Computed values

Task: estimate the Stillinger-Weber (force field) result for Cd8 S3 Se1 Te4 in C2, no. 5.
Answer: volume 29.5 Å³/atom